Calculations on As substituting for Mg in bridgmanite (MgSiO3) (space group Pnma) (1 in 8) with DFT-r2SCAN yield a total magnetic moment per cell of 1 Bohr magnetons and a maximum local spin moment of 0.290 Bohr magnetons.